reidite-type hafnium silicate, +2.4% (110) biaxial strain, out-of-plane dimension fixed; r2SCAN; average nearest-neighbor distance ⟨d_NN⟩: 1.742 angstrom; minimum distance from Si to its nearest neighbors: 1.661 angstrom; longest Si–X distance (X = first-shell neighbor): 1.670 angstrom
MgTlBiCl6 [P312]; PBEsol; atomic volume: 30 Å³ per atom
TaTiNb4Si4 [P4/m], +1% biaxial strain in the (001) plane, other dimensions held; HSE03; near-Fermi-level density of states (DOS, window half-width ≈ 0.2 eV): 0.445 states/eV per atom; strain energy E_s: 4.904 meV atom⁻¹; mean in-plane stress σ_∥ (positive = tensile): 4.852 GPa
ordered PdIn0.5Ga0.5 [Fm-3m, #225]; HSE06 (remark: doubtful: it includes the strain energy of another functional's geometry); formation energy from the elements: -0.7 eV atom⁻¹
ordered Sn0.0625Ge0.75Si0.1875 [P3m1, #156], +3% (0001) biaxial strain, out-of-plane dimension fixed; PET-MAD-S 1.6 (machine-learned potential); strain energy E_s: 19.26 meV atom⁻¹; mean in-plane stress σ_∥ (positive = tensile): 4.178 GPa
TiPdNiAu [I-4m2, #119]; r2SCAN; lowest q = 0 optical phonon frequency ν_opt (minus sign if imaginary): 145.1 cm^-1; phonon contribution to the basal-plane electrical resistivity at 300 K: 12.17 μΩ cm; phonon resistivity ρ_ph parallel to c at T = 300 K: 9.428 μΩ cm; e-ph coupling constant: 0.161; 300 K electron mean free path: 13.79 nm
KInTe2 [I-4m2, #119]; r2SCAN; formation energy from the elements: -0.8 eV atom⁻¹
B2PAs [P-4m2, #115], pressurized to 8 GPa; DD-RSH-CAM; computed band gap E_g: 1.7 eV